Simulation summary

amorphous Si2N2O with 1.7 NH2, 3.4 OH and 3.4 NH per nm², after adsorbing 3.4 HF per nm², 1.18 nm² cell | r²SCAN+rVV10 (remark: a rebuilt layer, which a real surface needn't reach; from a provisional projection; one patch of a glass that a learned potential made; the starting surface has a lower form) | mean H-N ICOHP (added H bonded to 1 N): -9.00 eV | mean H-N bond order ICOBI (added H bonded to 1 N): 0.85
free-standing (010) slab of polar orthorhombic (Pca21) ZrO<sub>2</sub> with 6 cation layers, P ∥ c, 1 × (O → NH) per face, 27 Å² cell | r²SCAN on r²SCAN+rVV10 geometries (remark: not checked against measurements; the bare film is only metastable) | energy change from the bare film (per O replaced by NH, taking up NH3 and giving off H2O, negative if favorable): 1.222 eV
α-cristobalite SiO<sub>2</sub>(101) slab bearing 4.9 single silanols (≡Si-OH) per square nanometer of surface, band of the O-H stretch of weakly hydrogen-bonded OH bonded to Si (4 modes per cell) at the reacting site before the step O-MoOCl3* + H2O → O-MoOCl2(OH)* + HCl (earlier: MoOCl4 binds at O-H and loses Cl as HCl), 1.6 nm² supercell | r²SCAN+rVV10 (remark: not checked against measurements) | infrared intensity (per cell, field normal to the surface): 130 km/mol
θ-CuAl<sub>2</sub>(101) (Al/Cu termination) with a CH adlayer, 1.41 nm² surface supercell | optB88-vdW//rev-vdW-DF2 (remark: not checked against measurements; the surface itself rearranges) | mean formation energy per adsorbate (4.3 per nm², against CH4(g) and H2(g)): 1.50 eV | mean formation energy per adsorbate (6.4 per nm², against CH4(g) and H2(g)): 1.50 eV